formula	space group	system	functional	computed band gap [eV]
SnGeC2	Cm	-	HSE06@PBE	2.81
lead metaniobate (PbNb2O6)	R3	ε_biax = +0.5% in the (0001) plane	PBEsol	2.68
Li2CaGeO4	I-42m	-1.5% biaxial strain in the (001) plane	PBEsol	4.34
Lu4Ti3O12	R-3	-	rev-vdW-DF2	2.66